When non-crystalline Al4Ca (from a melt-quench simulation) is calculated with DFT (PBEsol) (remark: a learned potential made the glass), the typical distance from Ca to the nearest atom of the same element is 3.71 Å, the typical distance from Ca to its nearest Al neighbor is 3.06 Å and the typical distance from Al to the nearest atom of the same element is 2.64 Å.

We ran DFT (PBEsol) on non-crystalline CaSi (from a melt-quench simulation) (remark: a learned potential made the glass) and found that its typical distance from Ca to the nearest atom of the same element is 3.46 Å, its typical distance from Ca to its nearest Si neighbor is 2.93 Å and its typical distance from Si to the nearest atom of the same element is 2.38 Å.

We ran DFT (PBEsol) on random vacancies on the Ca sublattice of rhombohedral Ca1 Si2 (space group R-3m) (6.1 defects per 100 lattice sites, i.e. 18% of the Ca sublattice) and found that its typical d_NN(Ca–Ca) is 3.80 Å, its typical nearest-neighbor distance from Ca to Si is 2.96 Å and its typical d_NN(Si–Si) is 2.36 Å.

When anti-site disordering in cubic Al2 Ca1 (space group Fd-3m) (LRO parameter 0.76, ordered = 1, random = 0) is calculated with DFT (PBEsol), the typical d_NN(Ca–Ca) is 3.40 Å, the typical nearest-neighbor distance from Ca to Al is 3.16 Å and the typical d_NN(Al–Al) is 2.74 Å.